1. Al2RuPd (Fm-3m): r2SCAN lowest optical phonon at the zone centre (negative if imaginary) 194.3 cm⁻¹
2. Ag2Ba2Br2SeTe (P4mm): r2SCAN lowest optical phonon at the zone centre (negative if imaginary) 11.53 cm⁻¹
3. chalcopyrite N2NaP (I-42d): PBEsol theoretical band gap 4.63 eV
4. AlMgPd2 (Fm-3m): r2SCAN-L (remark: doubtful) mean Fermi velocity 9.100 10⁵ m/s
5. Cu2Ga3La (P6/mmm): PBEsol energy of formation -0.46 eV/atom
6. Sn7Se2Te5 (C2/m), +4.5% shear strain between [100] and [010]: PBEsol energy relative to the unstrained cell 10.52 meV/atom, shear stress 2.528 GPa
7. AgSSeY (P3m1), 2 + 2 superlattice: r2SCAN energy of formation -1.50 eV/atom
8. MoNiGa (P-62m): PBEsol lowest optical phonon at the zone centre (negative if imaginary) 75.76 cm⁻¹
9. AsB3N2 (P3m1): PBEsol (remark: without LO-TO splitting) top optical phonon 1049 cm-1
10. Al3CuFe2 (P4/mmm), +1.5% uniaxial strain along [110], other dimensions held: WC density of states within about 0.2 eV of the Fermi level 0.819 states/eV per atom, spin polarisation near the Fermi level -16.81 %, largest spin moment on one atom 0.107 μB
11. CrSe2 (Pa-3), on the lattice of CrS2: PBEsol net moment 0.68 μB/atom
12. In2Ga2AsSb3 (Pmm2), +2% biaxial strain in the (100) plane: rev-vdW-DF2 volume 32.4 Å³/atom
13. LiNbO6Sc2 (R3): PBEsol0+SOC theoretical band gap 6.26 eV
14. Ge3S2Se (Immm): N12-SX theoretical smallest direct gap 0.211 eV
15. Cl6STl2 (Immm): HISS theoretical smallest direct gap 3.449 eV, shear modulus (Hill average) 7.80 GPa, Young's modulus (Hill average) 20.05 GPa, Poisson's ratio (Hill average) 0.286, longitudinal speed of sound in a polycrystal 2.388 km/s, transverse speed of sound in a polycrystal 1.308 km/s
16. Ca2AuCuP2 (P-6m2), +1% biaxial strain in the (10-10) plane, other dimensions held: LAK density of states within about 0.2 eV of the Fermi level 0.142 states/eV per atom
17. FeOZr3 (Pm-3m), on the lattice of Zr3TiO: PBEsol lowest optical phonon at the zone centre (negative if imaginary) 91.53 cm⁻¹
18. B6Gd (Pm-3m): r2SCAN (remark: without LO-TO splitting) top optical phonon 1341 cm-1; vs expt.: highest zone-centre phonon = 1279 cm⁻¹ (A1g mode, Raman)
19. Ba3MgN2O (P4/mmm): r2SCAN volume 23.0 Å³/atom
20. Mg2SrY (P4/mmm): MACE-MPA-0 (machine-learned potential) energy of formation -0.05 eV/atom
21. La2Mg (P4/mmm): PET-OMat-S (machine-learned potential) volume 33.5 Å³/atom
22. Ge2Ru (C2/m): HSE06 (remark: doubtful) theoretical smallest direct gap 0.560 eV
23. Cs4KRb3Te4 (P-43m): r2SCAN density 3.325 g/cm³, mean distance to the nearest neighbour 3.773 Å, lattice constant a 8.742 Å, mean distance from Rb to its 4 nearest neighbours 3.797 Å, mean distance from K to its 4 nearest neighbours 3.749 Å
24. ordered Ga0.4Al0.6P0.6As0.4 (Imm2), at 1 GPa: PBEsol (remark: without LO-TO splitting) top optical phonon 434 cm-1